DFT results

AgAl$_2$Cu$_2$ (P4/mbm, no. 127), neutral Al antisite on the Ag site (AlAg), 40-atom cell, μ$_i$ = μ$_i$(pure element); MACE-MPA-0 (machine-learned potential); formation energy: 0.11 eV